DFT results

[DFT (r2SCAN)] Ga3Lu2O9Sc (P63cm): volumetric mass density = 7.21 g/cc, formation energy with respect to competing phases = 21 meV/atom, cohesive energy Ec = 6.10 eV/atom
[the Bethe-Salpeter equation (on r2SCAN's bands)] AlF6KTl2 (Fm-3m): lowest singlet exciton binding energy from the Bethe–Salpeter equation = 0.794 eV, energy of the first bright exciton relative to the lowest singlet exciton = 0.000 meV, E(first non-dark singlet) − E(S1) = 0.000 meV, total oscillator strength density of the lowest-lying bright exciton = 11.73 per nm³, f_osc (first bright exciton, optimal polarization) = 11.7 per nm³, singlet–triplet exchange splitting of the lowest exciton = 829.9 meV